Simulation summary

Ag3Li3Ga2 (space group P-6m2), neutral Ga vacancy (site 2 of 2), 24-atom cell
functional: PBEsol
density of states within about 0.4 eV of the Fermi level: 0.334 states/eV per atom

ThTiB4 (space group Cmmm), Lu substituting for Th, 1 in 4
functional: r2SCAN
density of states within about 0.4 eV of the Fermi level: 0.330 states/eV per atom

rhombohedral Li$_3$Ga$_2$ (space group R$\bar{3}$m, no. 166), neutral vacant Ga site (VGa), 35-atom host supercell
functional: PBEsol
density of states within about 0.4 eV of the Fermi level: 0.249 states/eV per atom

monoclinic Hf$_2$ZrTiSi$_4$ (space group Pm, no. 6), As dopant on a Si site (AsSi) (site 1 of 4), substitution level 1/16
functional: r2SCAN
density of states within about 0.4 eV of the Fermi level: 0.309 states/eV per atom

tetragonal LaNiSi (space group I4$_1$md, no. 109), neutral vacant Si site (VSi), 30-atom host supercell
functional: r2SCAN
density of states within about 0.4 eV of the Fermi level: 0.735 states/eV per atom

BaCaGa4P4 (space group P-3m1)
functional: r2SCAN+SOC
density of states within about 0.4 eV of the Fermi level: 0.040 states/eV per atom

YTi2AlN4 (space group P-42m)
functional: PBEsol
density of states within about 0.4 eV of the Fermi level: 0.495 states/eV per atom
energy of mixing from Y3AlN4 and Ti3AlN4 in the P-43m structure: 57.55 meV/atom

LiPdGa2 (space group Fm-3m)
functional: PBE
density of states within about 0.4 eV of the Fermi level: 0.233 states/eV per atom

Ta$_3$Cl$_8$, 2D sheet
functional: r2SCAN
remark: doubtful: the average over energy may be far from the value at the Fermi level itself, and can even change the other way
density of states within about 0.4 eV of the Fermi level: 0.249 states/eV per atom

Mo3ReS8 (space group Pmm2)
functional: optB88-vdW
density of states within about 0.4 eV of the Fermi level: 0.287 states/eV per atom

tetragonal ordered Hf$_{0.5}$Zr$_{0.5}$N (space group P4/mmm, no. 123)
functional: r2SCAN
density of states within about 0.4 eV of the Fermi level: 0.313 states/eV per atom
shear modulus (Hill average): 162.9 GPa
Young's modulus (Hill average): 408.6 GPa
energy of mixing from HfN and ZrN in the Fm-3m structure: 4.491 meV/atom
Poisson's ratio (Hill average): 0.254
longitudinal speed of sound in a polycrystal: 6.860 km/s

Ni7Sn4 (space group P-6m2), neutral Ni-on-Sn antisite (11-fold site), 33-atom cell
functional: r2SCAN
density of states within about 0.4 eV of the Fermi level: 0.651 states/eV per atom
spin polarisation near the Fermi level: -12.87 %

PtNiGe2 (space group Pmn21), (100) surface, 3.6 Å film
functional: PBEsol
density of states within about 0.4 eV of the Fermi level: 0.469 states/eV per atom

orthorhombic CuPdSn$_8$ (space group C222, no. 21)
functional: BLYP
density of states within about 0.4 eV of the Fermi level: 0.474 states/eV per atom
energy of mixing from CuSn4 and PdSn4 in the Ccce structure: -1.766 meV/atom

orthorhombic Ta$_2$W$_2$C$_3$N (space group Fmm2, no. 42)
functional: WC
remark: doubtful
density of states within about 0.4 eV of the Fermi level: 0.340 states/eV per atom

CuPt-ordered GaAs$_{0.5}$Sb$_{0.5}$, Ge dopant on an As site (GeAs), substitution level 1/7
functional: PBE+D3(BJ)
density of states within about 0.4 eV of the Fermi level: 0.132 states/eV per atom

trigonal NbSiC$_2$ (space group P3m1, no. 156)
functional: AM05
density of states within about 0.4 eV of the Fermi level: 0.365 states/eV per atom

B2 PdAl, neutral Al antisite on the Pd site (AlPd), 32-atom host supercell
functional: PBE
density of states within about 0.4 eV of the Fermi level: 0.303 states/eV per atom

Ti2AlC MAX phase (space group P63/mmc)
functional: PBEsol
density of states within about 0.4 eV of the Fermi level: 0.388 states/eV per atom

orthorhombic SnSiGeC (space group Pmm2, no. 25)
functional: r2SCAN
density of states within about 0.4 eV of the Fermi level: 0.282 states/eV per atom

Janus PtSSe (space group P3m1), Cl substituting for S, 16.7% Cl
functional: LDA
remark: doubtful
density of states within about 0.4 eV of the Fermi level: 0.287 states/eV per atom

trigonal ordered W$_{0.5}$Mo$_{0.5}$N (space group P3m1, no. 156)
functional: r2SCAN+rVV10
density of states within about 0.4 eV of the Fermi level: 0.349 states/eV per atom

monoclinic ordered Zr$_{0.5}$Ti$_{0.5}$N (space group C2/m, no. 12)
functional: LDA
density of states within about 0.4 eV of the Fermi level: 0.400 states/eV per atom

monoclinic Hf$_6$C$_5$ (space group C2/m, no. 12), neutral vacant Hf site (VHf) (site 2 of 2), 33-atom host supercell
functional: r2SCAN
density of states within about 0.4 eV of the Fermi level: 0.254 states/eV per atom